Tl2TiCl6 (Fm-3m): theory against experiment

Formation energy: calculated: PBE -1.41 eV/atom; r2SCAN+rVV10 -1.675 eV/atom; r2SCAN -1.618 eV/atom | lab: -1330 kJ/mol, or -1.532 eV/atom (formation enthalpy)